Crystal, Space group, Case, Method, Lowest optical phonon at the zone centre (negative if imaginary) [cm⁻¹]
HgZnS2, P3m1, -, LDA, 36.28
D022 titanium trialuminide, -, -1.6% strain applied along the [110] axis, PBE, 196.9
trigonal MoNbN2, P3m1, -, MACE-MPA-0 (machine-learned potential), 89.56
monoclinic Sn2Ge5Si5, Pm, -, GFN1-xTB (tight binding), -35.48
Nb2W2Mo3, R3m, -, PET-OMat-S (machine-learned potential), 28.78
Li3Sb, P4/mmm, -, LDA, 220.0
hexagonal RbNi4In6, P-6m2, -, SevenNet-l3i5 (machine-learned potential), 45.28
trigonal WMo2, P-3m1, +1.2% strain applied along the [0001] axis, EAM (force field), 160.4